According to LAK, iron(III) tantalate in C2/m (remark: doubtful: it includes the strain energy of another functional's geometry) has an E_form of -2.66 eV atom⁻¹.
At the PET-OMAD-S (machine-learned potential) level, a (11-20) slab of Zr3NbGa2C2 in P3m1 (film thickness 6.5 Å) shows a specific surface energy of 2.06 J m⁻².
According to DFT (PBEsol), substitutional molybdenum on the aluminum site (MoAl) (next to 6 Al and 8 Ru) in Ru2Al3 in I4/mmm (1/15 substitution) has a unit cell dimension a of 3.072 angstrom, a cell parameter along the c axis of 14.37 angstrom, an average bond length at the dopant site (14 nearest neighbors) of 2.794 angstrom and a volume change per atom of 0.776 %.
According to TM, a (010) slab of Cu2TeSe3 in Cc (film thickness 5.7 Å) has a calculated Eg of 0.15 eV.
At the PET-MAD-S 1.6 (machine-learned potential) level, V10Mo in C2/m (remark: without LO-TO splitting) shows an ω_max(Γ) of 248 cm⁻¹.
At the DFT-LDA level, Au substituting for Pt in CaLaPt4 in F-43m (1 in 16) shows a D(E) averaged from about 0.4 eV below to about 0.4 eV above EF of 0.560 states/eV per atom.
According to r2SCAN meta-GGA, a neutral mercury monovacancy (VHg) (site 1 of 2) in CdHgZnSe3 in P3m1 (simulation box of 36 atoms) has a calculated largest energy gap near the Fermi level of 0.413 eV and a calculated energy gap between occupied and unoccupied states of 0.000 eV.
According to PET-OMAD-S (machine-learned potential), a neutral tellurium monovacancy (VTe) (next to 4 Zn) in Be2Zn2STe3 in P-4m2 (32-atom supercell, referenced to the pure elements) has an E_f of 2.77 eV.
According to DFT-LDA, Cu substituting for Mg (site 1 of 5) in Mg15Y in P-6m2 (1 in 45) has a D(E) averaged from about 0.4 eV below to about 0.4 eV above EF of 0.422 states/eV per atom.
According to r2SCAN meta-GGA, a neutral copper-on-arsenic antisite defect (CuAs) (next to 3 Cu) in Sr2NiCuAs2 in P-6m2 (simulation box of 24 atoms) (remark: doubtful) has a D(E) averaged from about 0.4 eV below to about 0.4 eV above EF of 0.347 states/eV per atom.
At the DFT (PBEsol) level, a (110) slab of YPtGa4 in Cmcm (film thickness 12.2 Å) shows a calculated Eg of 0.00 eV.
At the r²SCAN+SOC level, a (100) slab of Si4CGe3 in I-42m (film thickness 10.5 Å) shows an ionization potential of 4.99 eV.
At the DFT (PBEsol) level, a (001) slab of RhPt2 in I41/amd (film thickness 5.8 Å) shows a D(E) averaged from about 0.2 eV below to about 0.2 eV above EF of 1.963 states/eV per atom.
According to r2SCAN meta-GGA, ZrMoN in P4/nmm has a D(E) averaged from about 0.2 eV below to about 0.2 eV above EF of 0.396 states/eV per atom.
According to PET-OMat-S (machine-learned potential), a neutral bromine self-interstitial (Br_i) in CsGeBrI2 in P1 (30-atom supercell, referenced to the pure elements) has an E_f of -0.27 eV.
According to rVV10, MnCo2Se6 in C2/m has a cell volume per atom of 19.5 A^3/atom.